compound	symmetry	case	theory	remark	result
cubic Laves phase ZrCo2	-	Hf_{Zr}, substituted fraction x = 1/8	AM05	-	D(E) averaged from about 0.4 eV below to about 0.4 eV above E_F 1.284 states/eV per atom
Mo3VS5Se3	Pm	neutral Mo vacancy (site 1 of 3), 24-atom cell, from the pure elements	DFT-LDA	doubtful: it includes the strain energy of another functional's geometry	E_form 5.6 eV
Au2SnBi	Pmmn	(100) surface, 11.0 Å film	HSE	-	calculated E_g 0.0 eV
MgLaZnIn2	#119	-	r²SCAN	-	lattice constant a 4.530 angstrom; length of lattice vector c 12.07 angstrom